DFT results

NbMnGe (space group P-62m) was studied in PBEsol, where its magnetic moment equals 0.24 μB/atom.

hexagonal GaN ([1-100], [0001] shear strain component = +4.5%) was studied in HSE06@PBE, where its calculated band gap equals 3.08 eV. In the lab, unstrained GaN (P63mc) shows a band gap of 3.5 eV (bulk).

La5AlO9 (space group P3m1) was studied in PBE0@PBE, where its calculated band gap equals 4.42 eV.

VTaCSi (space group R3m) (uniaxially strained by -2% along [0001]) was studied in LAK, where its density of states within about 0.2 eV of the Fermi level equals 0.828 states/eV per atom and its mean Fermi velocity equals 3.779 10⁵ m/s.